Calculations on monoclinic BaCu$_2$InSe$_3$S in Cm (ε = -4.5% along [010], all other strain components zero) with PBEsol yield a theoretical electronic band gap of 0.00 eV. With HSE06, we obtain for Co2WAl2 in I4/mmm a theoretical electronic band gap of 0.00 eV.